Simulation summary

When the removal of one surface atom as AlH3(g) on Al(100) surface carrying 18.9 adsorbed hydrogen atoms per nm², with no termination before adsorption (1.27 nm^2 surface supercell) is calculated with rev-vdW-DF2//r²SCAN+rVV10 (remark: not checked against measurements; an upper bound), the removal energy (at the easiest site found, with any ligands taken from the surface) is 1.53 eV.

We ran HSE06//r²SCAN+rVV10 on the removal of one surface atom as SiCl2(g) on Cl-exchanged OH,H-co-terminated Si(100)-(2×1) (one OH and one H per dimer, every OH on the same side of the row) with 2.5 OH per nm² converted to Cl (1.18 nm^2 surface supercell) (remark: not checked against measurements; an upper bound) and found that its removal energy (at the easiest site found, with any ligands taken from the surface) is 5.35 eV.